Computed values

[r²SCAN+rVV10] BiSn2 (Fmmm) (remark: elastically unstable): crystallographic density D_x = 8.39 g/cm^3
[DFT (r2SCAN)] AgPd5Ni4 (P4/mmm): crystallographic density D_x = 10.7 g/cm^3
[DFT (r2SCAN)] TiCu2BaS4 (I222): crystallographic density D_x = 3.96 g/cm^3
[DFT (r2SCAN)] Ga4AuBa2Ge3 (P-4m2): crystallographic density D_x = 7.02 g/cm^3
[r²SCAN+U+rVV10] Fe2(C2O4)(HPO4)2·4H2O (P2_1/c): crystallographic density D_x = 2.57 g/cm^3
[DFT (r2SCAN)] Ga16Rh7Zr6 (Fm-3m): crystallographic density D_x = 8.50 g/cm^3
[r²SCAN+U] spinel Ni2CoO4 (Fd-3m): crystallographic density D_x = 5.81 g/cm^3
[r²SCAN+rVV10] RuLa6Se5 (C2/m): crystallographic density D_x = 6.50 g/cm^3
[r²SCAN+U] IrFe2Sr3O9 (C2/m): crystallographic density D_x = 6.45 g/cm^3
[r²SCAN+U] InMnF5 (C2/c) (remark: elastically unstable): crystallographic density D_x = 4.25 g/cm^3
[DFT (r2SCAN)] Mn2Fe (I4/mmm) (remark: elastically unstable): crystallographic density D_x = 6.71 g/cm^3
[DFT (r2SCAN)] ZnPd4Ba2Sb3 (P-4m2): crystallographic density D_x = 7.95 g/cm^3
[DFT (r2SCAN)] Sm3BiO3 (C2/m) (remark: 4f levels left out): crystallographic density D_x = 8.28 g/cm^3
[r²SCAN+rVV10] BiAs3S6 (P21/m): crystallographic density D_x = 4.58 g/cm^3
[DFT (r2SCAN)] Y3Cu4Ga4 (Immm): crystallographic density D_x = 6.74 g/cm^3
[r²SCAN+rVV10] BaLaGaSe4 (P21/m): crystallographic density D_x = 5.46 g/cm^3
[DFT (r2SCAN)] RhMgSr2O6 (I4/m): crystallographic density D_x = 5.45 g/cm^3
[DFT (r2SCAN)] MoNi2Pt9 (P4/mmm): crystallographic density D_x = 18.6 g/cm^3
[r²SCAN+rVV10] Bi2Sn2La (Cmcm): crystallographic density D_x = 8.94 g/cm^3
[DFT (r2SCAN)] V5S4 (I4/m): crystallographic density D_x = 4.77 g/cm^3
[DFT (r2SCAN)] AlWV6 (Amm2): crystallographic density D_x = 7.79 g/cm^3
[DFT (r2SCAN)] MgFe6P4 (P-6m2): crystallographic density D_x = 6.08 g/cm^3
[DFT (r2SCAN)] SnLa2Si2 (Cmmm) (remark: elastically unstable): crystallographic density D_x = 5.89 g/cm^3
[DFT (r2SCAN)] In5Ag (Cmmm) (remark: elastically unstable): crystallographic density D_x = 7.79 g/cm^3
[DFT (r2SCAN)] TaGaF6 (Fm-3m): crystallographic density D_x = 3.26 g/cm^3
[r²SCAN+rVV10] RbPaTe3 (P63/mmc) (remark: elastically unstable): crystallographic density D_x = 5.66 g/cm^3
[DFT (r2SCAN)] CrV4 (R-3m): crystallographic density D_x = 6.57 g/cm^3
[DFT (r2SCAN)] AlPtNiZr (F-43m): crystallographic density D_x = 9.94 g/cm^3
[DFT (r2SCAN)] ZrTa2Co9 (R-3m): crystallographic density D_x = 10.7 g/cm^3
[DFT (r2SCAN)] Pd2NiMg3 (P-3m1) (remark: elastically unstable): crystallographic density D_x = 6.32 g/cm^3
[r²SCAN+rVV10] TiP2O6F2 (P-3m1): crystallographic density D_x = 2.95 g/cm^3
[DFT (r2SCAN)] Cu2CoSn3S8 (R-3m): crystallographic density D_x = 4.88 g/cm^3